Computed values

1. monoclinic HfO2 [P21/c], La on Hf's site next to a vacancy of O, charge -2, spin 1/2, on the O site with 3 Hf at a mean 2.08 Å, about C1 symmetry, nucleus: Hf with 7 O at 2.05 to 2.24 Å, 3.53 Å from the atom with the most spin: r2SCAN on HSE06 geometries (remark: hardly checked against measurements for such a metal; the orbital term is left out, and may be large; the isotropic part lacks core polarization) isotropic component of the ¹⁷⁷Hf hyperfine tensor 14.0 MHz, dipolar ¹⁷⁷Hf hyperfine coupling constant T (A∥ = a_iso + 2T) 0.52 MHz